ordered PdGe0.25Si0.75 (space group No. 146)
functional: MACE-MPA-0 (machine-learned potential)
remark: without LO-TO splitting
ω_max(Γ): 230 cm^-1

Rb2Sn2O5 (rubidium tin oxide) (space group No. 123)
functional: optB88-vdW
remark: without LO-TO splitting
ω_max(Γ): 643 cm^-1